* (0001)-oriented 4H-SiC with a single OH attached to every outermost silicon atom, Ti atom (in C6H18N3Ti; bonded to 3 N, and to O of the surface) of the adsorbed product of the step O-H* + Ti(NMe2)4 → O-Ti(NMe2)3* + HNMe2, adsorbate coverage of 1.02 per nm²: r2SCAN+rVV10 (remark: an idealized termination; the product may have lower forms) smallest bonded Ti–N distance 1.90 Å, d<sub>max</sub>(Ti–N) 1.94 Å, length of the Ti-O bond to the substrate 1.87 Å, vertical offset Δz from the highest non-H atom of the pre-adsorption surface 1.9 Å
* bare TiN(100), surface Ti atom (bonded to 5 N, and to F of the adsorbate; 0.1 Å above the adsorbate-free surface's top heavy atom) beside reacted CF (split into C (on N and Ti) and F (on Ti)), coverage 0.86 per nm²: r2SCAN+rVV10 (remark: other products may be lower) smallest bonded Ti–N distance 2.12 Å, d<sub>max</sub>(Ti–N) 2.27 Å, length of the Ti-F bond to the adsorbed species 1.81 Å